Simulation summary

With r2SCAN+SOC, we obtain for Hf₂V₂C₃N (R3̄m, rhombohedral) a density of states N(E) averaged over approximately EF ± 0.2 eV of 0.309 states/eV per atom.
With PET-OMat-S (machine-learned potential), we obtain for Co5Cu (P2/m) (+1.5% biaxial strain in the (010) plane) a strain energy Es of 5.223 meV per atom and a mean biaxial stress (tension positive) of 5.008 GPa.